First-principles data

Formula, Space group, Method, Remark, Result
CaIr3B2, P6/mmm, r²SCAN, -, atomic volume 13.3 Å³ per atom
triclinic C₁₈H₁₄CuN₈O₈S₂, P1̄, r2SCAN+rVV10, -, Nv at 300 K 5.3e+20 cm⁻³; E(VB) − E(VB−1) in the spin channel of the valence-band maximum 0.05 eV; energy separation between the spin-up and spin-down valence-band maxima 0.00 eV
CdAl2Te3Se, P1, r2SCAN+rVV10, -, ΔE_hull 11 meV per atom; E_coh per atom 3.36 eV atom⁻¹; mass density 4.87 g/cm³; SOC-corrected formation energy -0.636 eV atom⁻¹
cubic IrNaK₂F₆, Fm3̄m, HSE, -, calculated direct gap Eg^dir 4.64 eV; calculated SOC-corrected band gap 4.35 eV; calculated minimum vertical band gap in the presence of SOC 4.35 eV
La5ZnSn2, I4/mcm, r²SCAN, -, La–La nearest-neighbor distance 3.19 Å; shortest La–Sn distance 3.23 Å; shortest La–Zn distance 3.30 Å
tetragonal V₂Co₂PbO₈, I4₁cd, HSE, -, calculated direct gap Eg^dir 3.61 eV; calculated SOC-corrected band gap 3.56 eV
orthorhombic ordered Ba₀.₅Sr₀.₅Au, Amm2, r²SCAN, "metallic, and in good metals electrons carry most of the heat", K/G 2.35; longitudinal wave speed cL 2.69 km s⁻¹; transverse elastic wave velocity vt 1.40 km s⁻¹; average acoustic velocity 1.57 km s⁻¹; Debye characteristic temperature 148 K; amorphous limit of the lattice thermal conductivity 0.31 W/(m K)
triclinic Er₄Te₄O₂₆S₄, P1̄, r2SCAN shifted to the HSE06 gap, 4f levels left out, direct absorption onset at α = 1 μm⁻¹ 5.28 eV; calculated absorption onset energy minus bandgap 0.11 eV; direct absorption onset at α = 10 μm⁻¹ 5.43 eV; α at 589 nm (direct transitions only) 0.00 per μm; limiting efficiency of a 0.5-micrometre-thick solar cell based on the direct absorption spectrum 0.0 %
monoclinic Ag₅Ni₂Y₄, P2/m, r²SCAN, -, interband imaginary permittivity ε″ at 0.5 eV 80; interband imaginary permittivity ε″ at 0.75 eV 41; interband imaginary permittivity ε″ at 1 eV 27; interband imaginary permittivity ε″ at 1.25 eV 25; interband imaginary permittivity ε″ at 1.5 eV 22; interband imaginary permittivity ε″ at 2 eV 15
monoclinic B₂S₃, P2₁/c, r2SCAN+SOC, -, magnitude of the valence-band spin splitting 0.00 meV; valence-band spin-splitting constant 0.00 eV Å; magnitude of the conduction-band spin splitting 0.00 meV; k-linear conduction-band spin-splitting coefficient 0.00 eV Å
rhombohedral In₂Pd₃S₂, R3̄m, r²SCAN, -, atomic volume 19.0 Å³ per atom
SrIr2CuGa4, R-3m, r²SCAN, -, R at λ = 450 nm 46 %; R at λ = 550 nm 52 %; R at λ = 633 nm 60 %; R at λ = 650 nm 60 %